compound & symmetry & case & functional & polycrystalline shear modulus in the Voigt-Reuss-Hill approximation [GPa] & polycrystalline Young's modulus (Hill) [GPa] & isotropic Poisson ratio (VRH) & longitudinal acoustic velocity (polycrystalline average) [km/s] & speed of sound (shear waves, polycrystal) [km/s] & θD^el [K] \\
\hline
ZrTiPt2Ni2Cd2 & P-4m2 & 1 + 1 superlattice & MACE-MPA-0 (machine-learned potential) & 46.80 & 127.2 & 0.359 & 4.366 & 2.047 & 271.2 \\